Computed values

Crystal, Space group, System, Method, Remark, Defect formation energy [eV]
Hf4 N7 Zr3, #12, "neutral N vacancy (site 2 of 4), vs. pure elements, 42 atoms/cell", N12, doubtful: it includes the strain energy of another functional's geometry, 2.94
Ga2 In5 P3 Sb4, #8, "neutral P vacancy (site 2 of 3), vs. pure elements, 42 atoms/cell", DFT-PBEsol, -, 1.77
Ag6 Au8 Pt1, #148, "neutral Pt-on-Au antisite (next to 5 Ag, 7 Au and 1 Pt), vs. pure elements, 30 atoms/cell", vdW-DF2, doubtful: it includes the strain energy of another functional's geometry, -0.14
Ge1 Ni6 Ti1, #123, "neutral Ni vacancy (next to 4 Ge and 8 Ni), vs. pure elements, 32 atoms/cell", MS-B86bl, doubtful: it includes the strain energy of another functional's geometry, 1.24
Al1 Cs1 Te3, #14, "neutral Te-on-Al antisite, vs. pure elements, 40 atoms/cell", DFT-HSE06, doubtful: it includes the strain energy of another functional's geometry, 3.42
Bi1 Mg2 Pd1, #123, "neutral Pd vacancy, vs. pure elements, 32 atoms/cell", PET-MAD-S 1.6 (machine-learned potential), -, 1.61
Na2BaSiSe4, I-42m, "neutral Se-on-Si antisite, 32-atom cell, from the pure elements", PET-OMat-S (machine-learned potential), -, 2.77
Hf2PdAl3, P63/mmc, "neutral Hf vacancy, 36-atom cell, from the pure elements", vdW-DF2, doubtful: it includes the strain energy of another functional's geometry, 1.56